DFT results

Q: What does harmonic transition-state theory on RPBE//rev-vdW-DF2 give for the formation of HCl* and Al* from AlCl* and H* on Ru(0001) (remark: no saddle was found on the path)?
A: The log₁₀(k_1/s⁻¹), forward step, per site with θ = 1 for each adsorbed reactant, T = 200 °C is -11.7, the log₁₀(k_1/s⁻¹), forward step, per site with θ = 1 for each adsorbed reactant, T = 300 °C is -7.1, the log₁₀(k_1/s⁻¹), forward step, per site with θ = 1 for each adsorbed reactant, T = 400 °C is -3.9 and the log10 of the backward rate constant in site⁻¹ s⁻¹ at 300 °C and unit coverages is 13.1.

Task: estimate the harmonic transition-state theory on optB88-vdW//rev-vdW-DF2 result for the reaction MoH2Cp2* + O* → MoH2(Cp)* + cyclo[CH(O)CHCHCHCH]* on Mo(110) precovered with 11.4 O per nm² (1.75 nm² cell) (remark: the same calculation in rev-vdW-DF2 missed its lab check on clean surfaces' barriers; the layer rearranges into a lower form than its reference; the layer has a lower arrangement that the search missed; the barrier may be far too high, as the path may not begin at the reactant's lowest pose; the barrier may be too low, as DFT didn't follow the whole path; DFT didn't follow the whole path; may be too fast, as any rise to the separated fragments isn't counted).
Answer: log₁₀(k_1/s⁻¹), forward step, per site with θ = 1 for each adsorbed reactant, T = 200 °C -2.8, log₁₀(k_1/s⁻¹), forward step, per site with θ = 1 for each adsorbed reactant, T = 300 °C 0.1 and log₁₀(k_1/s⁻¹), forward step, per site with θ = 1 for each adsorbed reactant, T = 400 °C 2.1

Q: What does harmonic transition-state theory on rev-vdW-DF2 give for the I-transfer step from adsorbed RhI2 to the Rh(111) surface, RhI2* → RhI* + I* (remark: this method missed its lab check on barriers; the saddle has no imaginary mode on a rigid slab)?
A: The log10(k_f/s⁻¹) at 200 °C is 8.7, the log10(k_f/s⁻¹) at 300 °C is 9.3, the log10(k_f/s⁻¹) at 400 °C is 9.8 and the log10 of the backward rate constant in site⁻¹ s⁻¹ at 300 °C and unit coverages is 11.6.

Q: What does harmonic transition-state theory on r²SCAN+rVV10//rev-vdW-DF2 give for the H-transfer step from adsorbed CH3CH2CH2C to the Ir(211) surface, CH3CH2CH2C* → CH3CH2CHC* + H* (remark: the same calculation in rev-vdW-DF2 missed its lab check on barriers)?
A: The log10(k_f/s⁻¹) at 200 °C is 9.9, the log10(k_f/s⁻¹) at 300 °C is 10.5, the log10(k_f/s⁻¹) at 400 °C is 10.9 and the log10 of the backward rate constant in site⁻¹ s⁻¹ at 300 °C and unit coverages is 5.6.